{"compound": "Hf₂RhIrBi₂", "space_group": "P4̄m2", "method": "r²SCAN+rVV10", "magnetic moment per atom [μ_B/atom]": 0.0}
{"compound": "ZrNb₇", "space_group": "R3̄m", "method": "r2SCAN", "D_calc [g cm⁻³]": 8.29, "ΔE vs. competing phases [meV per atom]": 46, "cohesive energy E_c [eV per atom]": 6.29, "electronic density of states at the Fermi level N(E_F) [per eV per atom]": 1.56}
{"compound": "Mg₄InGa₃Sb₄Se₄", "space_group": "Pm", "system": "(111̄) facet", "method": "r²SCAN+rVV10", "surface energy γ [J m-2]": 0.6}
{"compound": "RaGeO₃", "space_group": "P6₃/mmc", "method": "HSEsol", "calculated E_g (direct) [eV]": 5.38, "D_calc [g cm⁻³]": 8.02, "ΔE vs. competing phases [meV per atom]": 90}